With r2SCAN, we obtain for KRhHF6 in P1 a magnetic moment per atom of 0.11 μB/atom.

With r2SCAN, we obtain for Gd2H4S in R-3m a magnetic moment per atom of 0.00 μB/atom.

With r2SCAN+rVV10, we obtain for monoclinic CsTlPuSe₃ in P2₁/m, No. 11 a magnetic moment per atom of 0.00 μB/atom.

With r2SCAN, we obtain for orthorhombic Y₅Sc₅Sn₆ in Amm2, No. 38 a magnetic moment per atom of 0.08 μB/atom.

With r2SCAN+rVV10, we obtain for monoclinic Na₃CrV₂Te₆ in C2/m, No. 12 a magnetic moment per atom of 0.59 μB/atom.

With r2SCAN, we obtain for tetragonal LaGd(PO₄)₂ in I4̄m2, No. 119 a magnetic moment per atom of 0.58 μB/atom.

Calculations on PuCl3 in P63/m with r2SCAN yield a magnetic moment per atom of 1.25 μB/atom.

Calculations on tetragonal FeNi₄Cu₃ in I4/mmm, No. 139 with r2SCAN yield a magnetic moment per atom of 0.63 μB/atom.